Q: What does hybrid DFT (HSE06) give for substitutional magnesium on the indium site (Mg<sub>In</sub>) in bixbyite In<sub>2</sub>O<sub>3</sub> (on the In site with 6 O neighbours at a mean 2.19 Å, net spin 2 μB at charge +1 and 1 μB at charge 0) (remark: the same atoms are lower as another defect; the host also self-traps holes; from an extrapolated curve; such barriers missed their lab check, and real ones can be far lower)?
A: The classical capture barrier from the configuration-coordinate curves (hole capture at charge 0) is 0.06 eV and the Marcus capture barrier (hole capture at charge 0) is 0.09 eV.

Task: estimate the DD-r2SCAN result for N on O's site in anatase TiO2 (I41/amd) (net spin 1 μB at charge +4 and 2 μB at charge +3, in a metastable form at charge +4) (remark: it has rearranged away from the named sites; one charge is never the lowest (negative U); one vibration describes it poorly; from an extrapolated curve; such barriers missed their lab check, and real ones can be far lower).
Answer: classical capture barrier from the configuration-coordinate curves (electron capture at charge +4) 0.70 eV and Marcus capture barrier (electron capture at charge +4) 0.17 eV

Q: What does hybrid DFT (HSE06) give for substitutional strontium on the hafnium site (Sr<sub>Hf</sub>) in ferroelectric orthorhombic HfO<sub>2</sub> (net spin 1 μB at charge -1 and 0 μB at charge -2) (remark: one charge is never the lowest (negative U); such barriers missed their lab check, and real ones can be far lower)?
A: The classical capture barrier from the configuration-coordinate curves (electron capture at charge -1) is 1.44 eV.

Q: What does DD-r2SCAN give for a nitrogen interstitial (N<sub>i</sub>) in sapphire (Al<sub>2</sub>O<sub>3</sub>) (net spin 2 μB at charge +1 and 1 μB at charge 0) (remark: the same atoms are lower as another defect; one vibration describes it poorly; such barriers missed their lab check, and real ones can be far lower)?
A: The classical capture barrier from the configuration-coordinate curves (hole capture at charge 0) is 1.13 eV and the Marcus capture barrier (hole capture at charge 0) is 0.27 eV.